Computed values

Task: estimate the HSE06 result for wurtzite-structure GaN containing 12.5 at.% magnesium and 4.17 at.% tungsten relative to total cations (zero stress, one Ga40Mg6W2N48 special quasirandom structure (SQS)) (remark: this method missed its lab check).
Answer: calculated electronic band gap (counting any defect levels) 2.6 eV

Task: estimate the HSE06 result for monoclinic (P21/c) ZrO2 with Al on 6.25% of the cation sites and Cl on 3.12% of the anion sites (stress-free, one quasi-random Zr30Al2O62Cl2 cell) (remark: not checked against measurements).
Answer: calculated electronic band gap (counting any defect levels) 5.4 eV